Computed values

[r2SCAN+rVV10] thiophene adsorbed on bare Ge(100), with buckled dimers (p(2×2)), associative (non-dissociative) adsorption at 0.78 nm⁻²: shortest bond length between an C atom of the adsorbate and an Ge atom of the surface = 2.05 Å, largest change in C-C bond length on adsorption = 0.117 Å, maximum adsorption-induced S–C bond length change = 0.110 Å
[r2SCAN+rVV10] hexafluorobutadiene adsorbed on bare Si0.5Ge0.5(100), with buckled dimers (p(2×2)), associative (non-dissociative) adsorption at 0.82 nm⁻² (remark: one random arrangement of the alloy): shortest bond length between an C atom of the adsorbate and an Ge atom of the surface = 2.02 Å, shortest bond length between an C atom of the adsorbate and an Si atom of the surface = 1.95 Å, largest change in C-C bond length on adsorption = 0.178 Å, maximum adsorption-induced C–F bond length change = 0.069 Å